Formula	Symmetry	Theory	Remark	Result
monoclinic CaBiF6	C2/m, no. 12	HSE06	-	calculated layer band gap 1.29 eV
CrPS4	C2/m	HSE06	-	calculated layer band gap 0.75 eV
monoclinic AuSBr	P21/c, no. 14	r2SCAN+rVV10	-	calculated layer band gap 1.44 eV; calculated layer band gap with spin-orbit coupling 1.39 eV
FeI2	C2/m	r2SCAN+U+rVV10	-	calculated layer band gap 2.37 eV; calculated layer least direct gap 2.49 eV; calculated layer band gap with spin-orbit coupling 2.24 eV
UHSe2	R3m	HSE06	-	calculated layer band gap 1.88 eV
monoclinic Tl3BiO3	P21/m, no. 11	HSE06	-	calculated layer band gap 1.99 eV
monoclinic TlRhO2	P21/m, no. 11	r2SCAN+rVV10	-	calculated layer band gap 0.85 eV; calculated layer least direct gap 0.96 eV; calculated layer band gap with spin-orbit coupling 0.78 eV
PbO	Cmce	HSE06	-	calculated layer band gap 3.48 eV
rhombohedral MnSiTe3	R-3, no. 148	r2SCAN+rVV10	-	calculated layer band gap 0.00 eV; calculated layer gap of one spin 1.09 eV
Ba(OH)I·4H2O	P-1	HSE06	-	calculated layer band gap 5.09 eV
trigonal ErAgP2Se6	P-31c, no. 163	HSE06	4f levels left out	calculated layer band gap 2.63 eV
monoclinic CuCd3Cl8	C2/m, no. 12	HSE06	-	calculated layer band gap 2.59 eV
triclinic GeB2O5	P1, no. 1	HSE06	-	calculated layer band gap 7.17 eV
PbBi2Se4	R-3m	HSE06	-	calculated layer band gap 1.38 eV
monoclinic MnPSe3	C2/m, no. 12	HSE06	-	calculated layer band gap 2.49 eV
trigonal LiScP2S6	P-31c, no. 163	r2SCAN+rVV10	-	calculated layer band gap 2.55 eV
triclinic C17H11NdO11	P-1, no. 2	HSE06	4f levels left out	calculated layer band gap 4.09 eV
Sr(BF4)2	P-3m1	HSE06	-	calculated layer band gap 9.71 eV
TiSeS	P63mc	r2SCAN+rVV10	-	calculated layer band gap 0.00 eV
monoclinic C16H12N2O5Pb	C2/c, no. 15	HSE06	-	calculated layer band gap 2.64 eV
monoclinic Ni2CoCl6	C2/m, no. 12	r2SCAN+U+rVV10	-	calculated layer band gap 3.13 eV; calculated layer least direct gap within one spin 3.58 eV
monoclinic RhVSe4	Cm, no. 8	HSE06	-	calculated layer band gap 0.81 eV
monoclinic SrV2O2F8	C2/m, no. 12	HSE06	-	calculated layer band gap 5.55 eV
monoclinic C6H4BrHgNO2	C2/c, no. 15	r2SCAN+rVV10	-	calculated layer band gap 3.18 eV; calculated layer band gap with spin-orbit coupling 3.15 eV
monoclinic PbLa2I8	C2/m, no. 12	HSE06	-	calculated layer band gap 2.88 eV
triclinic TaS2BrCl	P-1, no. 2	HSE06	-	calculated layer band gap 2.61 eV
ScAt3	C2/m	HSE06	-	calculated layer band gap 2.71 eV
monoclinic Cu3(TeO3)2F2	C2/m, no. 12	r2SCAN+rVV10	-	calculated layer band gap 1.35 eV; calculated layer least direct gap 1.38 eV; calculated layer band gap with spin-orbit coupling 1.34 eV
monoclinic Ge2SiAs3	C2/m, no. 12	r2SCAN+rVV10	-	calculated layer band gap 1.86 eV; calculated layer least direct gap 1.90 eV
TiICl2	P-1	HSE06	-	calculated layer band gap 2.55 eV
monoclinic GaIrS3	P21/m, no. 11	HSE06	-	calculated layer band gap 2.11 eV
Zn3In2Cl8	C2/m	HSE06	-	calculated layer band gap 4.87 eV